Computed values

| Formula | System | Method | Shortest bond from adsorbate N to surface Mo [Å] | C-N bond length within the adsorbate [Å] | N-N bond length within the adsorbate [Å] |
|---|---|---|---|---|---|
| (CH3)2NNH2 on CH2CHCH2-precovered Mo(110) (2.7 CH2CHCH2/nm²) | simulation cell of 1.12 nm² in the surface plane | rev-vdW-DF2 | 2.34 | 1.46 | 1.45 |